Calculated properties

Crystal & Case & Functional & Remark & Free-surface segregation energy from a substitutional site in bulk IrAl (negative if bound), solute on the IrAl fracture surface [eV] \\
\hline
Cl substituting for Al at the coincidence interface of IrAl(110) with Ta-terminated WC-type TaN(0001) & Γ = 1/1.14 atoms/nm², 9:16 interface supercell, twisted by 5.9°, TaN lattice strained -0.4% and -4.2% & DFT-r2SCAN & not checked against measurements; an idealized interface, with no sites tried inside the TaN; the host has moments that may be an artifact; the conductor would break within itself first & -4.62 \\